crystal & symmetry & case & method & remark & relaxation energy (charge -2, from the geometry of charge -3) [eV] & Huang Rhys factor (charge -2, from the geometry of charge -3) & effective phonon energy (charge -2, along the -2/-3 configuration coordinate) [meV] & relaxation energy (charge -3, from the geometry of charge -2) [eV] & Huang Rhys factor (charge -3, from the geometry of charge -2) & effective phonon energy (charge -3, along the -2/-3 configuration coordinate) [meV] \\
\hline
zinc-blende SiGe & F-43m & P on Si's site next to a vacancy of Si, an ordered alloy, net spin 1 μB at charge -2 and 0 μB at charge -3 & r2SCAN & the same atoms are lower as another defect; one charge would lose its carrier to a band; such values missed their lab check & 0.08 & 6.7 & 12 & 0.10 & 7.9 & 13 \\